At the PET-MAD-S 1.6 (machine-learned potential) level, CsAuClF2 (C2/m, no. 12) shows a formation energy from the elements of -1.72 eV atom⁻¹.
According to rVV10, ZrPt2S2Se4 (P3m1) has a formation energy from the elements of -0.75 eV atom⁻¹.